When cubic Mo5O12 (space group P2_13) is calculated with DFT-HSE06, the maximum on-site magnetic moment is 1.53 μB, the saturation magnetization is 0.00 T and the lowest energy among non-FM spin configurations, referenced to FM is -51 meV per magnetic atom.